Computed values

## Bi2Eu3 (P-3m1)
PBEsol+D3(BJ)+U+SOC results
net spin moment: 4.19 Bohr magnetons per atom

## FeInSrF6 (P3m1)
DFT (r2SCAN) results
net spin moment: 0.56 Bohr magnetons per atom

## V2WS2Se4 (Cm)
DFT (LDA) results
net spin moment: 0.00 Bohr magnetons per atom

## AgCo2Zr2 (Immm)
TM results
net spin moment: 0.16 Bohr magnetons per atom

## CoW2Ta2 (I4/mmm)
PBEsol+SOC results
remark: not the ground state
net spin moment: 0.28 Bohr magnetons per atom

## Ti2Ta3CN4 (P-6m2)
vdW-DF2 results
net spin moment: 0.05 Bohr magnetons per atom

## MnFr2I2Cl4 (I4/mmm), biaxially strained by -0.5% in the (001) plane
DFT-PBEsol results
net spin moment: 0.33 Bohr magnetons per atom

## AgNi3N (Pm-3m), biaxially strained by +1.5% in the (001) plane
DFT (r2SCAN) results
net spin moment: 0.24 Bohr magnetons per atom

## Sn2PtEuSi (I4mm)
PBEsol+U+SOC results
net spin moment: 1.39 Bohr magnetons per atom

## Ni10PtFe (C2/m), -0.8% [010] uniaxial strain
HISS results
net spin moment: 1.05 Bohr magnetons per atom

## D03 Fe3Ga (Fm-3m)
DFT (LDA) results
net spin moment: 1.39 Bohr magnetons per atom

## L21 GaCo2Ti, +4.5% (001) biaxial strain, out-of-plane dimension fixed
WC results
net spin moment: 0.25 Bohr magnetons per atom
expt.: unstrained GaCo2Ti (L2_1, Fm-3m): saturation moment per atom 0.2 μB

## Co5Ni (P2/m)
optB86b-vdW results
net spin moment: 1.44 Bohr magnetons per atom

## GdAgO (P4/nmm)
PBEsol+SOC results
net spin moment: 2.31 Bohr magnetons per atom

## Mn2InAl (P4/mmm), on the lattice of Mn2InGa
DFT-PBEsol results
net spin moment: 1.21 Bohr magnetons per atom

## SnFe5 (P-3m1)
DFT-PBEsol results
net spin moment: 1.85 Bohr magnetons per atom

## MnSe (R-3m)
DFT-PBEsol results
net spin moment: 0.00 Bohr magnetons per atom

## CrHf2N (Immm)
DFT (r2SCAN) results
remark: doubtful: the run may have ended in a false, metastable or unconverged electronic or spin state
net spin moment: 0.24 Bohr magnetons per atom

## W3Mn (Cmmm)
hybrid DFT (HSE06) results
net spin moment: 0.81 Bohr magnetons per atom

## TiMn2CdO6 (R3)
OFR2 results
net spin moment: 0.80 Bohr magnetons per atom

## NiCoRhTi (Pmmm)
DFT (LDA) results
net spin moment: 0.27 Bohr magnetons per atom

## Sn2Co2LaB (P4/mmm), same cell size and shape as LaCo2Ga2B
DFT-PBEsol results
net spin moment: 0.19 Bohr magnetons per atom

## HgPt2Fe (P4/mmm)
WC results
net spin moment: 0.93 Bohr magnetons per atom

## CdV2Cl6 (C2/m)
rVV10 results
remark: not the ground state
net spin moment: 0.67 Bohr magnetons per atom

## stannite-type SnMnCu2Se4, biaxially strained by +2% in the (001) plane
DFT-PBEsol results
net spin moment: 0.59 Bohr magnetons per atom

## NiPt (R-3m), same cell size and shape as CuNi
DFT-PBEsol results
net spin moment: 0.38 Bohr magnetons per atom
expt.: unstrained NiPt (disordered, Fm-3m): saturation moment per atom 0.25 μB (disordered, vibrating sample magnetometer)

## ZnMnSr2O2Te2 (Cm)
r2SCANh results
net spin moment: 0.00 Bohr magnetons per atom

## epsilon-Fe3N
optB88-vdW results
net spin moment: 1.40 Bohr magnetons per atom
expt.: saturation moment per atom 1.51 μB (average per Fe atom)

## L12 Fe3Ge
DFT (LDA) results
net spin moment: 1.44 Bohr magnetons per atom
expt.: saturation moment per atom 1.65 μB (cubic L1_2 (ε1), 0 K)

## Pd7Fe2 (Fmmm)
r2SCAN+rVV10 results
net spin moment: 1.02 Bohr magnetons per atom

## V2ZrS3Se3 (P3m1)
HSE06+D3(BJ) results
net spin moment: 0.23 Bohr magnetons per atom

## Pt3Mn (Pm-3m), same cell size and shape as MnFe3
OFR2 results
net spin moment: 1.01 Bohr magnetons per atom
expt.: unstrained Pt3Mn (Cu3Au type, Pm-3m): saturation moment per atom 1.03 μB (77 K)